PBEsol run on ZrTi2VN4 (R-3m), C substituting for N (next to 3 Ti and 3 Zr), 1 in 16 finished: substitution energy = 1.83 eV
HSE06 run on C3TaVW (No. 156), substitutional Sn on the vanadium site, 1 in 4 finished: substitution energy = 5.41 eV
HSE06 run on HgZnSe2 (P3m1), Cd substituting for Zn (site 4 of 4), 1 in 12 (remark: doubtful: it includes the strain energy of another functional's geometry) finished: substitution energy = 0.10 eV
optB88-vdW run on HgGa4Sb4Te (R3m), As substituting for Sb (site 3 of 4), 1 in 16 (remark: doubtful: it includes the strain energy of another functional's geometry) finished: substitution energy = -0.18 eV